AuAgMg (#63) was studied in r²SCAN, where its per-atom electron population of the occupied Ag(4d) states equals 9.9, its barycentre of the filled part of the Ag 4d band referenced to the Fermi energy equals -5.07 eV, its per-atom electron population of the occupied Au(5d) states equals 9.8 and its barycentre of the filled part of the Au 5d band referenced to the Fermi energy equals -4.96 eV.